1. C$_{3}$H$_{3}$BrN$_{2}$O$_{3}$ [P2$_{1}$/m], +1% biaxial strain parallel to (001): r²SCAN+D3(BJ) (remark: doubtful) electron effective mass 4.89 electron masses
2. BaSnZrTiO$_{6}$ [P4mm]: PBEsol formation energy -2.84 eV per atom
3. ordered In$_{0.5}$Al$_{0.5}$As$_{0.75}$Sb$_{0.25}$ [R3m]: PET-OMat-S (machine-learned potential) volume 28.0 Å³ per atom
4. C$_{6}$H$_{8}$O$_{5}$ [P2/c], pressurized to 2 GPa: HSE06+D3 calculated smallest direct gap 4.286 eV
5. Y2AuMg [Fm-3m], +1% biaxial strain in the (111) plane: WC calculated band gap 0.00 eV
6. SrCaTi4O10 [P1]: HSE12 calculated band gap 5.16 eV
7. CuAg$_{3}$Si$_{2}$Se$_{6}$ [P1], pressurized to 2 GPa: HSE06 calculated smallest direct gap 1.043 eV
8. β-brass (CuZn), +1.5% biaxial strain parallel to (111): WC density of states within about 0.2 eV of the Fermi level 0.246 states/eV per atom, mean Fermi velocity 12.96 10⁵ m/s, energy relative to the unstrained cell 3.613 meV/atom, mean in-plane stress, positive in tension 3.937 GPa